Calculated properties

Task: estimate the GGA-PBEsol result for orthorhombic Mo₃Si₃Ti₂ in Ibam, no. 72 (remark: without LO-TO splitting).
Answer: highest zone-center phonon 475 cm⁻¹

Task: estimate the HSE result for the (1 1 0) face of monoclinic Ag₂Cr₂MnS₆ in C2/m, no. 12 (10.1 Å film).
Answer: largest spin moment on one atom 3.580 μB

Task: estimate the HSE result for Zr_Nb (site 2 of 4) in orthorhombic Nb₆TaTi in Amm2, no. 38 (1 in 24).
Answer: density of states within about 0.4 eV of the Fermi level 1.090 states/eV per atom

Task: estimate the HSE result for tetragonal SnZr₂ in I4/mmm, no. 139 (remark: doubtful: it includes the strain energy of another functional's geometry).
Answer: formation energy -0.5 eV per atom